β-carborundum, point defect Au_i, charge +1, no free-carrier scattering, 1e20 defects/cm³ | HSE06 (partly with r2SCAN force constants) + T-matrix and Boltzmann transport (remark: the same calculation in r2SCAN missed its lab check on dopants that give free carriers; the defect's scattering is probably a little low; from a small supercell, whose images affect the defect strongly) | average defect scattering rate of 2 THz phonons from the force-constant difference alone: 0.11 ns⁻¹ | average defect scattering rate of 3 THz phonons from the force-constant difference alone: 0.73 ns⁻¹ | average defect scattering rate of 4 THz phonons from the force-constant difference alone: 3.2 ns⁻¹ | average defect scattering rate of 6 THz phonons from the force-constant difference alone: 39 ns⁻¹ | average defect scattering rate of 8 THz phonons from the force-constant difference alone: 170 ns⁻¹ | average defect scattering rate of 12 THz phonons from the force-constant difference alone: 210 ns⁻¹
diamond cubic Si (space group Fd-3m), Zr on Si's site, neutral, Zr relaxed off the site, 1e20 defects/cm³ | r2SCAN + T-matrix and Boltzmann transport (remark: this method missed its lab check) | average defect scattering rate of 1 THz phonons from the force-constant difference alone: 0.22 ns⁻¹ | average defect scattering rate of 1.5 THz phonons from the force-constant difference alone: 1.2 ns⁻¹ | average defect scattering rate of 2 THz phonons from the force-constant difference alone: 4.4 ns⁻¹ | average defect scattering rate of 3 THz phonons from the force-constant difference alone: 58 ns⁻¹ | average defect scattering rate of 4 THz phonons from the force-constant difference alone: 180 ns⁻¹ | average defect scattering rate of 6 THz phonons from the force-constant difference alone: 120 ns⁻¹
wurtzite zinc monoxide (space group P63mc, No. 186), point defect Li_i, charge +1, no free-carrier scattering, 1e20 defects/cm³ | HSE06 (partly with r2SCAN force constants) + T-matrix and Boltzmann transport (remark: the same calculation in r2SCAN missed its lab check on dopants that give free carriers; the defect's scattering is probably a little low; the longest shear waves are probably too slow) | average defect scattering rate of 0.5 THz phonons from the force-constant difference alone: 0.011 ns⁻¹ | average defect scattering rate of 1 THz phonons from the force-constant difference alone: 0.18 ns⁻¹
bromellite (beryllium monoxide), point defect In_Be, charge +1, no free-carrier scattering, 1e20 defects/cm³ | PBEsol (partly with r2SCAN force constants) + T-matrix and Boltzmann transport (remark: the same calculation in r2SCAN missed its lab check on dopants that give free carriers; the defect's scattering is probably a little low; from a small supercell, whose images affect the defect strongly) | average defect scattering rate of 3 THz phonons from the force-constant difference alone: 1.3 ns⁻¹ | average defect scattering rate of 4 THz phonons from the force-constant difference alone: 5.5 ns⁻¹ | average defect scattering rate of 6 THz phonons from the force-constant difference alone: 73 ns⁻¹ | average defect scattering rate of 8 THz phonons from the force-constant difference alone: 190 ns⁻¹ | average defect scattering rate of 12 THz phonons from the force-constant difference alone: 88 ns⁻¹ | average defect scattering rate of 16 THz phonons from the force-constant difference alone: 73 ns⁻¹
cubic diamond (carbon), point defect B_C, charge -1, no free-carrier scattering, 1e20 defects/cm³ | HSE06 (partly with r2SCAN force constants) + T-matrix and Boltzmann transport (remark: the same calculation in r2SCAN missed its lab check on dopants that give free carriers) | average defect scattering rate of 4 THz phonons from the force-constant difference alone: 0.0057 ns⁻¹ | average defect scattering rate of 6 THz phonons from the force-constant difference alone: 0.029 ns⁻¹ | average defect scattering rate of 8 THz phonons from the force-constant difference alone: 0.097 ns⁻¹ | average defect scattering rate of 12 THz phonons from the force-constant difference alone: 0.60 ns⁻¹ | average defect scattering rate of 16 THz phonons from the force-constant difference alone: 4.5 ns⁻¹ | average defect scattering rate of 24 THz phonons from the force-constant difference alone: 14 ns⁻¹
α-aluminum(III) oxide, point defect C_O, charge +4, C relaxed off the site, like an interstitial beside a vacancy, no free-carrier scattering, 1e20 defects/cm³ | PBEsol (partly with r2SCAN force constants) + T-matrix and Boltzmann transport (remark: the same calculation in r2SCAN missed its lab check on dopants that give free carriers; the defect's scattering is probably a little low) | average defect scattering rate of 2 THz phonons from the force-constant difference alone: 3.7 ns⁻¹ | average defect scattering rate of 3 THz phonons from the force-constant difference alone: 27 ns⁻¹ | average defect scattering rate of 4 THz phonons from the force-constant difference alone: 160 ns⁻¹ | average defect scattering rate of 6 THz phonons from the force-constant difference alone: 350 ns⁻¹ | average defect scattering rate of 8 THz phonons from the force-constant difference alone: 310 ns⁻¹ | average defect scattering rate of 12 THz phonons from the force-constant difference alone: 290 ns⁻¹
β-Ga2O3 (space group C2/m), Fe on Ga's site, octahedral Ga site, neutral, 5 unpaired electrons, 1e20 defects/cm³ | PBEsol (partly with r2SCAN force constants) + T-matrix and Boltzmann transport (remark: the same calculation in r2SCAN missed its lab check; leaves out scattering by the defect's spin or reorientation; the change in the bonds probably reaches beyond the atoms calculated) | average defect scattering rate of 1.5 THz phonons from the force-constant difference alone: 0.084 ns⁻¹ | average defect scattering rate of 2 THz phonons from the force-constant difference alone: 0.32 ns⁻¹ | average defect scattering rate of 3 THz phonons from the force-constant difference alone: 3.2 ns⁻¹ | average defect scattering rate of 4 THz phonons from the force-constant difference alone: 10 ns⁻¹ | average defect scattering rate of 6 THz phonons from the force-constant difference alone: 5.9 ns⁻¹
bixbyite In2O3 (space group Ia-3), interstitial Al, charge +3, no free-carrier scattering, 1e20 defects/cm³ | PBEsol (partly with r2SCAN force constants) + T-matrix and Boltzmann transport (remark: the same calculation in r2SCAN missed its lab check on dopants that give free carriers; the defect's scattering is probably a little low) | average defect scattering rate of 0.5 THz phonons from the force-constant difference alone: 0.29 ns⁻¹ | average defect scattering rate of 1 THz phonons from the force-constant difference alone: 6.8 ns⁻¹ | average defect scattering rate of 1.5 THz phonons from the force-constant difference alone: 69 ns⁻¹ | average defect scattering rate of 2 THz phonons from the force-constant difference alone: 99 ns⁻¹ | average defect scattering rate of 3 THz phonons from the force-constant difference alone: 140 ns⁻¹ | average defect scattering rate of 4 THz phonons from the force-constant difference alone: 140 ns⁻¹
cubic boron monoarsenide (space group F-43m, No. 216), point defect C_B, charge +1, no free-carrier scattering, 1e20 defects/cm³ | r2SCAN + T-matrix and Boltzmann transport (remark: this method missed its lab check on dopants that give free carriers) | average defect scattering rate of 1.5 THz phonons from the force-constant difference alone: 0.0048 ns⁻¹ | average defect scattering rate of 2 THz phonons from the force-constant difference alone: 0.019 ns⁻¹ | average defect scattering rate of 3 THz phonons from the force-constant difference alone: 0.14 ns⁻¹ | average defect scattering rate of 4 THz phonons from the force-constant difference alone: 0.80 ns⁻¹ | average defect scattering rate of 6 THz phonons from the force-constant difference alone: 6.0 ns⁻¹ | average defect scattering rate of 8 THz phonons from the force-constant difference alone: 6.7 ns⁻¹
BN (boron nitride) (space group F-43m, No. 216), point defect Na_i, charge +1, no free-carrier scattering, 1e20 defects/cm³ | r2SCAN + T-matrix and Boltzmann transport (remark: this method missed its lab check on dopants that give free carriers; the defect's scattering is probably a little low) | average defect scattering rate of 3 THz phonons from the force-constant difference alone: 0.66 ns⁻¹ | average defect scattering rate of 4 THz phonons from the force-constant difference alone: 2.2 ns⁻¹ | average defect scattering rate of 6 THz phonons from the force-constant difference alone: 14 ns⁻¹ | average defect scattering rate of 8 THz phonons from the force-constant difference alone: 52 ns⁻¹ | average defect scattering rate of 12 THz phonons from the force-constant difference alone: 240 ns⁻¹ | average defect scattering rate of 16 THz phonons from the force-constant difference alone: 200 ns⁻¹